{"compound": "BaTiO3", "space_group": "C2221", "system": "interstitial O, in the growth that favours it most", "method": "r²SCAN with HSE06 band edges", "remark": "further charges may be stable", "energy of defect formation with the Fermi level at the gap centre [eV]": 2.69}